Simulation summary

* Mg₃Cu₂Pb₂P₄ (P-3m1): PET-OMat-S (machine-learned potential) lowest ω_opt(Γ) (< 0 if imaginary) 31.23 cm⁻¹
* Ag₇In (Fmmm): hybrid DFT (HSE06) lowest ω_opt(Γ) (< 0 if imaginary) 67.63 cm⁻¹
* HgZnSSe (R3m): DFT-LDA lowest ω_opt(Γ) (< 0 if imaginary) 32.32 cm⁻¹
* CS2 (P42/mnm), at 1 GPa: DFT-LDA lowest ω_opt(Γ) (< 0 if imaginary) 72.92 cm⁻¹
* C₅H₈NO₃PS (P2₁/c), under 3 GPa: HSE06+D3(BJ) lowest ω_opt(Γ) (< 0 if imaginary) 65.72 cm⁻¹
* Li₂SiSO₆ (R3): DFT (PBEsol) lowest ω_opt(Γ) (< 0 if imaginary) 290.6 cm⁻¹, orientationally averaged electronic relative permittivity ε_r,∞ 3.227, direction-averaged n(0) 1.796, signed birefringence (n_ε − n_ω) -0.145
* YHfFe2CGe2 (Cm): PET-OMat-S (machine-learned potential) lowest ω_opt(Γ) (< 0 if imaginary) 96.65 cm⁻¹
* Sn₂Hg₂SSeTe₂ (R3m): PET-OMat-S (machine-learned potential) lowest ω_opt(Γ) (< 0 if imaginary) -41.23 cm⁻¹
* YSeF (yttrium selenide fluoride) (C2/m): SevenNet-0+D3(BJ) (machine-learned potential) lowest ω_opt(Γ) (< 0 if imaginary) 69.17 cm⁻¹
* SrCd₂Sn₂ (P2₁/m): DFT (PBEsol) lowest ω_opt(Γ) (< 0 if imaginary) 26.79 cm⁻¹
* Hg₃Zn₃S₄Se₂ (P3m1): Stillinger-Weber (force field) lowest ω_opt(Γ) (< 0 if imaginary) 29.14 cm⁻¹
* Li₇Nb₁₂S₂₄ (P-1): DFT (r2SCAN) lowest ω_opt(Γ) (< 0 if imaginary) 39.63 cm⁻¹
* NaPbCoH6 (F-43m): DFT (PBEsol) lowest ω_opt(Γ) (< 0 if imaginary) 88.00 cm⁻¹
* K2UO4 (Cmmm): DFT (r2SCAN) lowest ω_opt(Γ) (< 0 if imaginary) 67.70 cm⁻¹
* ZrPdSi (P-62m): SG4 lowest ω_opt(Γ) (< 0 if imaginary) 100.3 cm⁻¹
* Cu₂RhCl₆ (R-3): r2SCAN+D3(BJ) lowest ω_opt(Γ) (< 0 if imaginary) -523.6 cm⁻¹
* Au2In2S3Te (C2): SG4 lowest ω_opt(Γ) (< 0 if imaginary) 40.38 cm⁻¹
* HfMoPtS₆ (Cm): rVV10 lowest ω_opt(Γ) (< 0 if imaginary) 61.40 cm⁻¹
* CoPdSn₂ (P-3m1): DFT (PBEsol) lowest ω_opt(Γ) (< 0 if imaginary) 142.1 cm⁻¹
* BePbSn₂As₄ (I-4): PET-MAD-S 1.6 (machine-learned potential) lowest ω_opt(Γ) (< 0 if imaginary) 43.86 cm⁻¹
* VSnS₄ (I-4): PET-OMat-S (machine-learned potential) lowest ω_opt(Γ) (< 0 if imaginary) 62.52 cm⁻¹
* UCd₂O₅ (C2/c), +1% (001) biaxial strain: DFT (PBEsol) lowest ω_opt(Γ) (< 0 if imaginary) 42.51 cm⁻¹, orientationally averaged electronic relative permittivity ε_r,∞ 5.034, direction-averaged n(0) 2.244
* Mn7CuN2 (P4/mmm): MACE-MPA-0 (machine-learned potential) lowest ω_opt(Γ) (< 0 if imaginary) 111.2 cm⁻¹
* Ti₄CuNi (P4/mmm): HISS lowest ω_opt(Γ) (< 0 if imaginary) 101.8 cm⁻¹
* LaY2Sc3O9 (Cm): MACE-MPA-0 (machine-learned potential) lowest ω_opt(Γ) (< 0 if imaginary) 35.61 cm⁻¹
* MgLa₃N (Pmmm): hybrid DFT (HSE06) lowest ω_opt(Γ) (< 0 if imaginary) 54.71 cm⁻¹
* Fe₇Ni (Pmmm): EAM (force field) lowest ω_opt(Γ) (< 0 if imaginary) 63.22 cm⁻¹
* Nb₃WAl₂C₂ (P3m1): DFT (PBEsol) lowest ω_opt(Γ) (< 0 if imaginary) 77.35 cm⁻¹
* Hf₂Cu₂GeSiSb₂ (P-4m2): PET-OMat-S (machine-learned potential) lowest ω_opt(Γ) (< 0 if imaginary) 58.13 cm⁻¹
* ZrFePd2 (I4/mmm): EAM (force field) lowest ω_opt(Γ) (< 0 if imaginary) 138.3 cm⁻¹
* Ga4AlInN6 (Cmmm): GFN1-xTB (tight binding) lowest ω_opt(Γ) (< 0 if imaginary) 55.28 cm⁻¹
* Pt₂NiAuAl₆ (P3m1): MACE-MPA-0 (machine-learned potential) lowest ω_opt(Γ) (< 0 if imaginary) 60.99 cm⁻¹